Simulation summary

Compound; System; Method; Remark; Result
CoHCl* → CoCl* + H* on Co(0001); -; harmonic transition-state theory on RPBE//rev-vdW-DF2; -; "log10 kf(200 °C) in s⁻¹ 11.5; log10 kf(300 °C) in s⁻¹ 11.8; log10 kf(400 °C) in s⁻¹ 12.1; log10(k_rev/s⁻¹) at 300 °C, per site at unit coverages 8.8"
amorphous In-Ga-Zn oxide (In:Ga:Zn = 5:1:6); "O atom (of a hydroxyl; neighbours Zn at 1.94 Å (which has 4 O), Zn at 2.22 Å (5 O), In at 2.26 Å (6 O); H at 0.991 Å; 0.99 Å from the defect) at interstitial H (charge +1; as a hydroxyl; nearest metals Zn at 2.2 Å, Zn at 2.3 Å, Zn at 2.4 Å, In at 2.8 Å and In at 2.9 Å), 1 eV broadening, energy scale calibrated to ZnO's measured peak"; r²SCAN with half a core hole; "such values missed their lab check; a learned potential made the glass"; "onset energy of the oxygen K-edge NEXAFS spectrum at the 0.25 Mb level 533.37 eV; intensity-weighted mean energy of the O K-edge absorption (528–548 eV) 539.97 eV; location of the 1st of 4 maxima in the O K-edge absorption cross-section 537.0 eV; energy of the 2nd of 4 peaks in the O K-edge XANES 539.0 eV; O K-edge XANES peak position (peak 3 of 4) 540.6 eV; E_peak (O K-edge XAS, peak 4 of 4) 543.6 eV"
amorphous Ga-Zn-O with Ga:Zn = 2:1; "O atom (bonded to 3 Zn; 3.16 Å from the defect) at interstitial H (charge -1; as H on metal; nearest metals Zn at 1.6 Å, Zn at 1.7 Å, Zn at 2.4 Å, Zn at 2.8 Å and Ga at 3.5 Å)"; LAK on r²SCAN geometries; "such values missed their lab check; a learned potential made the glass; usually not the lowest form at this charge; includes a lasting rearrangement of the glass"; ¹⁷O QCC (C_Q) 4.30 MHz
vapor-phase Hf(NH2)4 splitting into neutral Hf(NH2)3 and NH2 fragments; -; PBE0-D3(BJ)//ωB97X-D3(BJ); not checked against measurements; dissociation energy at 0 K 4.41 eV